Compound, Symmetry, Case, experiment, Method, Remark, Result
tetragonal LaMnSi, P4/nmm, -, -, r2SCAN, doubtful: it relaxed to a cell whose proportions differ from the given one's by over 8%, lowest ω_opt(Γ) (< 0 if imaginary) 102.2 cm^-1
rhombohedral ordered GaP₀.₂As₀.₂Sb₀.₆, R3m, -, -, PET-OMAD-S (machine-learned potential), -, lowest ω_opt(Γ) (< 0 if imaginary) 33.75 cm^-1
cubic MgLu₃O, Pm3̄m, biaxially strained by +2% in the (111) plane, -, PBEsol, -, lowest ω_opt(Γ) (< 0 if imaginary) 94.62 cm^-1
rhombohedral ordered Ba₀.₅Sr₀.₅F, R3̄m, "biaxially strained by +3% in the (0001) plane, cell otherwise fixed", -, r2SCAN, -, lowest ω_opt(Γ) (< 0 if imaginary) 71.56 cm^-1
monoclinic YClBr₂, C2/m, -, -, PET-MAD-S 1.6+D3(BJ) (machine-learned potential), -, lowest ω_opt(Γ) (< 0 if imaginary) 43.38 cm^-1
β-W, -, biaxially strained by +1.5% in the (001) plane, -, r2SCAN, -, lowest ω_opt(Γ) (< 0 if imaginary) 94.54 cm^-1
tetragonal Fe₄Al₃Si, P4/mmm, -, -, HISS, -, lowest ω_opt(Γ) (< 0 if imaginary) 133.0 cm^-1
tetragonal CaSc₂Rh₃, P4/mmm, keeping the CaSc₂Pt₃ lattice, -, HSE06, -, lowest ω_opt(Γ) (< 0 if imaginary) 69.49 cm^-1
zinc-blende GaN, F-43m, +3% biaxial strain in the (110) plane, "unstrained GaN (phase not stated): thermal conductivity 2.1 W/(cm K) (298 K, high-quality single crystal)", PBEsol, -, lowest ω_opt(Γ) (< 0 if imaginary) 481.5 cm^-1; average lattice thermal conductivity at room temperature 140.6 W/mK; average lattice thermal conductivity of the isotopically pure crystal at room temperature 184.5 W/mK
cubic Y₂PtAg, Fm3̄m, -, -, HSE06, -, lowest ω_opt(Γ) (< 0 if imaginary) 47.32 cm^-1
triclinic AlIn₃N₂PAs, P1, "uniaxial strain ∥ [001]: -3%, transverse dimensions constant", -, r2SCAN, -, lowest ω_opt(Γ) (< 0 if imaginary) 80.73 cm^-1
monoclinic ordered MgS₀.₅Se₀.₂₅Te₀.₂₅, Cm, -, -, r2SCAN, -, lowest ω_opt(Γ) (< 0 if imaginary) 75.59 cm^-1